Computed values

[HSE06 hybrid DFT] diamond cubic Si (Fd-3m), Sn on Si's site next to interstitial Ni, net spin 1 μB at charge +1 and 0 μB at charge 0 (remark: the pair isn't bound at some charges; such energies were too low in their lab check): vertical emission energy if radiative (electron capture at charge +1) = 0.88 eV, vertical photoionization energy (electron release from charge 0) = 1.07 eV, vertical emission energy if radiative (hole capture at charge 0) = 0.07 eV, vertical photoionization energy (hole release from charge +1) = 0.26 eV
[r2SCAN on HSE06 geometries] rutile TiO2, point defect Co_Ti, charge +2, spin 3/2, about Cs symmetry, nucleus: O with 3 Ti at 1.87 to 2.14 Å, 2.72 Å from the atom with the most spin (remark: a lower, rearranged state exists): quadrupole coupling eQVzz/h of ¹⁷O = -1.63 MHz, net spin on the atom (in its Voronoi cell) = 0.056 electrons
[ωB97M-V//r2SCAN+rVV10 with a CCSD(T) cluster correction] β-phase Si3N4(0001) with surface densities of 6.0 nm⁻² for fluorine and 6.0 nm⁻² for NH, ligand transfer F* + SOCl2 → Cl* + SOFCl, which hands Cl to a top Si atom (originally bonded to 3 N and 1 F), 1.50 nm² supercell (remark: r2SCAN+rVV10 missed its lab check on barriers; a lower path may exist): activation barrier (from the adsorbed state) = 3.08 eV, transition-state energy (relative to the separated reactants) = 2.57 eV, reverse barrier (from the adsorbed products) = 2.30 eV, overall barrier (largest rise from any state to a later one, desorption included) = 3.08 eV
[r2SCAN+rVV10] clean Nb(110) surface after uptake of 13.0 Br atoms/nm², reaction 1/2 Br2(g) → Br(surface), 0.92 nm² supercell (remark: this method missed its lab check; a rebuilt layer, which a real surface needn't reach): mean reaction energy (from zero up to this coverage) = -2.45 eV, mean reaction energy (from 9.8 per nm² up to this coverage) = -1.24 eV
[rev-vdW-DF2] Rh(hfac)(CO)2 adsorbed on Rh(111) precovered with 2.5 CH3 per nm², 1.57 nm² cell, hfac: hexafluoroacetylacetonate (remark: the search may have missed a lower arrangement of the layer): net Bader charge on the adsorbate = -1.10 e, work function change on adsorption = 0.80 eV, highest harmonic wavenumber of the adsorbate = 3054 cm-1
[r2SCAN ΔSCF on r2SCAN+rVV10 geometries] OH-terminated m-ZrO2(-111) (4.5 bridging OH nm⁻²), O atom (bonded to H and C, and to Zr of the surface; donating an H bond to O) of intact adsorbed CF3COOH, θ = 0.75 nm⁻² (remark: its lab check passed, but had no case like this; at best metastable, as a reacted form is lower; a bond of the surface opens): core-level O 1s binding energy (from the vacuum level of the adsorbate-free surface, calibrated to one measured line) = 537.30 eV, core-level O 1s binding-energy shift (relative to the substrate's own line) = 2.64 eV, initial-state part of the O 1s shift (relative to the substrate's own line) = 1.27 eV, final-state (screening) part of the O 1s shift (relative to the substrate's own line) = 1.37 eV
[HSE06 hybrid DFT] wurtzite GaN, (Mn_Ga + In_Ga) complex, charge 0, spin 2, about Cs symmetry, nucleus: Ga with 4 N at 1.94 to 1.95 Å, 3.15 Å from the atom with the most spin, mean of 2 alike: quadrupole coupling eQVzz/h of ⁶⁹Ga = -2.28 MHz, field-gradient asymmetry η = 0.66, net spin on the atom (in its Voronoi cell) = 0.009 electrons, net s spin on the atom (in its PAW sphere) = 0.003 electrons, net p spin on the atom (in its PAW sphere) = 0.004 electrons, net d spin on the atom (in its PAW sphere) = 0.002 electrons
[r2SCAN + one-dimensional multiphonon theory with HSE06 coupling] m-HfO2, (N_O + N_O) complex, first O site 3-coordinate by Hf, mean 2.08 Å, second O site 3-coordinate by Hf, mean 2.08 Å, spin-only moments 1 μB (charge +1) and 0 μB (charge 0) (remark: it has rearranged away from the named sites; one charge is never the lowest (negative U); other routes probably dominate; such values missed their lab check badly, and real capture can be far faster): direct multiphonon capture cross-section at 300 K (electron capture at charge +1) = 1.8e-19 cm²
[r2SCAN+rVV10] hexagonal WSe2 (P63/mmc), 2H polytype, pure shear stress on the (10-10) plane in the [-12-10] direction: strain normal to the plane (at 21% shear strain) = 4.4 %, strain normal to the plane (at 24.5% shear strain) = 5.6 %
[HSE06 hybrid DFT] wurtzite AlN, (Sc_Al + Ge_Al) complex, charge 0, spin 1/2, about C1 symmetry, nucleus: Ge with 4 N at 1.89 to 1.97 Å, part of the defect and with the most spin (remark: this charge is never the stable one; the isotropic part lacks core polarization): isotropic ⁷³Ge hyperfine coupling a = -151 MHz, axial ⁷³Ge hyperfine coupling b (A∥ = a + 2b) = -9.93 MHz
[r2SCAN meta-GGA] cubic Al3Sc (Pm-3m), point defect Be_Sc, element-rich limits at μi = μi(pure element) or where a vacancy formation energy reaches zero, other compounds neglected (remark: not checked against measurements): solution energy (Al-rich, Be from bulk Be) = 1.65 eV, solution energy (Sc-rich, Be from bulk Be) = 3.62 eV
[DFT (PBEsol)] α-cristobalite SiO2(101) surface with 4.9 single silanol groups per nm², band of the rock of CH3 bonded to Si (2 modes per cell) at the reacting site after the step O-H* + SiMe2(NMe2)2 → O-SiMe(NMe2)2* + CH4, 1.6 nm² surface cell (remark: not checked against measurements; the product may have lower forms): infrared intensity (per cell, field normal to the surface) = 20 km/mol